hybrid DFT (HSE06) run on Al2 Cu1 Hf2 Ni3 (P3m1, No. 156), (112̄0) face, film thickness 10.2 Å finished: average DOS within approximately ±0.2 eV of the Fermi level = 0.471 states/eV per atom
DFT-PBEsol run on Al4 Ni1 Pt1 Ru2 (P4/mmm, No. 123), (1 1 0) face, film thickness 6.4 Å finished: average DOS within approximately ±0.2 eV of the Fermi level = 0.469 states/eV per atom
v2-sregTM run on In2GaAs2Sb (P-3m1) finished: average DOS within approximately ±0.2 eV of the Fermi level = 0.446 states/eV per atom
hybrid DFT (HSE06) run on B1 Pt1 (I4/mmm, No. 139), (1 0 0) face, film thickness 5.7 Å (remark: doubtful) finished: average DOS within approximately ±0.2 eV of the Fermi level = 0.146 states/eV per atom
DFT (r2SCAN) run on Ag1 Ge2 Hf1 (P4/nmm, No. 129) finished: average DOS within approximately ±0.2 eV of the Fermi level = 0.383 states/eV per atom
DFT (LDA) run on Ra2PdO3 (Immm), (100) surface, 7.9 Å film finished: average DOS within approximately ±0.2 eV of the Fermi level = 0.255 states/eV per atom
r²SCAN+SOC run on AgSnBi (R-3m), (11-20) surface, 9.0 Å film finished: average DOS within approximately ±0.2 eV of the Fermi level = 0.445 states/eV per atom
DFT (r2SCAN) run on Al1 Ge1 Pt4 Sc2 (Amm2, No. 38), (0 1 0) face, film thickness 3.5 Å (remark: doubtful) finished: average DOS within approximately ±0.2 eV of the Fermi level = 0.472 states/eV per atom
hybrid DFT (HSE06) run on Bi1 In1 Sn1, (100) slab, t ≈ 9 Å, outermost In atoms replaced with Au (remark: doubtful) finished: average DOS within approximately ±0.2 eV of the Fermi level = 0.442 states/eV per atom
HSE12s run on Ag1 Au2 Sr1 Zn2 (P3̄m1, No. 164), (101̄0) face, film thickness 15.4 Å finished: average DOS within approximately ±0.2 eV of the Fermi level = 0.334 states/eV per atom
r²SCAN+D3(BJ) run on Ta1 Zn4 Zr5 (P4/mmm, No. 123), (1 1 0) face, film thickness 4.7 Å (remark: doubtful) finished: average DOS within approximately ±0.2 eV of the Fermi level = 1.200 states/eV per atom
hybrid DFT (HSE06) run on Cr4N (Fdd2) finished: average DOS within approximately ±0.2 eV of the Fermi level = 0.538 states/eV per atom
DFT-PBEsol run on As1 Co1 Mg1 (Pnma, No. 62), (0 1 0) face, film thickness 3.9 Å finished: average DOS within approximately ±0.2 eV of the Fermi level = 0.770 states/eV per atom
hybrid DFT (HSE06) run on ZrAu2Ga (Fm-3m), (110) surface, 9.3 Å film finished: average DOS within approximately ±0.2 eV of the Fermi level = 0.554 states/eV per atom
r²SCAN+SOC run on Cu2 Mo1 Ti3 (P4/mmm, No. 123), (1 1 0) face, film thickness 8.9 Å finished: average DOS within approximately ±0.2 eV of the Fermi level = 1.102 states/eV per atom
DFT-PBEsol run on C4 Mo1 Ta1 Zr2 (R3m, No. 160), (112̄0) face, film thickness 6.4 Å finished: average DOS within approximately ±0.2 eV of the Fermi level = 0.439 states/eV per atom